DFT results

Within r²SCAN, Nb$_{3}$Tc$_{2}$ (P4/mmm, no. 123) is found to have a G of 103 GPa and a tensile modulus of 270 GPa. Within r²SCAN+rVV10, Ca$_{3}$SnSe$_{4}$ (Pm$\bar{3}$m, no. 221) is found to have a ΔE$_{f}$ of -1.86 eV atom⁻¹. LiMg$_{2}$AlSe$_{4}$ (I$\bar{4}$2m, no. 121) was studied in HSE06, where its magnetic moment equals 0.00 μ_B/atom. Within r²SCAN+rVV10, Sr$_{2}$Pt$_{2}$Si (C2/c, no. 15) is found to have a compression modulus of 77 GPa. Within r²SCAN, Co2NdGe2 (I4/mmm) is found to have a crystal density of 8.12 g/cm^3, an energy relative to competing phases of -36 meV per atom and a total density of states (TDOS) at E$_{F}$ of 0.55 per eV per atom. YHfSn (P4/nmm, no. 129) was studied in r²SCAN (remark: the magnetic order is undecided), where its maximum local magnetic moment equals 0.07 Bohr magnetons, its magnetic polarization J equals 0.01 T, its absolute spin polarisation at the Fermi level equals 14 % and its energetic preference for ferromagnetism over the lowest-lying alternative ordering equals 0.0 meV per magnetic atom. Within r²SCAN+rVV10, γ-MgH2 (Pbcn) is found to have a G of 37 GPa and a tensile modulus of 89 GPa. Mg$_{2}$Co$_{2}$I (P6$_{3}$/mmc, no. 194) was studied in r²SCAN, where its magnetic moment equals 0.00 μ_B/atom. monoclinic Gd$_{2}$W$_{3}$O$_{12}$ (010) was studied in r²SCAN, where its H adsorption energy at an anion site equals 0.89 eV. Ca$_{2}$CrNbO$_{6}$ (P2$_{1}$/c, no. 14) was studied in r²SCAN+U, where its maximum local magnetic moment equals 2.39 Bohr magnetons, its magnetic polarization J equals 0.00 T and its energetic preference for ferromagnetism over the lowest-lying alternative ordering equals -13 meV per magnetic atom. A neutral vacant Al site in Cr$_{3}$AlC$_{2}$ (P6$_{3}$/mmc, no. 194) (aluminum-rich environment) was studied in r²SCAN, where its formation energy equals 2.27 eV. zinc-blende ZnSe (F-43m) was studied in the study of doping limits (r²SCAN, against HSE06's band edges), where its p-type pinning energy relative to the VBM equals -0.47 eV and its n-type dopability limit below the conduction-band minimum (CBM) equals -0.15 eV. Within r²SCAN, Mo$_{2}$Co$_{3}$Si (P6$_{3}$/mmc, no. 194) is found to have a cell volume per atom of 11.9 Å^3/atom. Within r²SCAN, La3ScO6 (R-3) is found to have a crystal density of 5.62 g/cm^3, an energy relative to competing phases of 43 meV per atom and an E$_{coh}$ of 6.99 eV atom⁻¹. BaRu$_{3}$O$_{9}$ (001) (P2$_{1}$/m, no. 11) was studied in RPBE, where its H adsorption energy (RPBE) equals -1.44 eV, its CH$_{3}$ adsorption energy (RPBE) equals 0.00 eV and its RPBE adsorption energy difference ΔE_H − ΔE_CH$_{3}$ equals -1.43 eV. Cr$_{8}$Hf$_{7}$MoF$_{48}$ (I4/mmm, no. 139) was studied in r²SCAN+U, where its cell volume per atom equals 17.0 Å^3/atom. CaY2O4 (Fd-3m) was studied in r²SCAN+U, at the ground state's structure, where its predicted Ce³⁺ 5d level position below the host CBM equals 0.39 eV. Within r²SCAN+rVV10, YbAu$_{3}$ (100) (Pmmn, no. 59) is found to have a work function of 4.00 eV. Within r²SCAN+rVV10, Ca$_{2}$TiO$_{4}$ (101) (I4/mmm, no. 139) (remark: perhaps lowered by a distortion) is found to have a surface formation energy of 1.16 J m⁻². Ti$_{5}$CoSb$_{2}$ (I4/mcm, no. 140) was studied in r²SCAN, where its calculated E$_{gap}$ equals 0.00 eV. Within r²SCAN, Gd8Lu7YO24 (P-1) (remark: the magnetic order is undecided) is found to have a magnetic moment of 0.00 μ_B/atom. Within r²SCAN+rVV10, Cd$_{4}$SeS$_{3}$ (Pmn2$_{1}$, no. 31) is found to have a cell volume per atom of 25.8 Å^3/atom. Tl$_{5}$BiTe$_{4}$ (C2/m, no. 12) was studied in r²SCAN, where its G equals 7 GPa and its tensile modulus equals 20 GPa. La$_{4}$MgMo$_{2}$O$_{12}$ (P$\bar{1}$, no. 2) (element: O, face: (0 1 0)) was studied in r²SCAN+U, where its formation energy of a surface O vacancy equals 3.95 eV.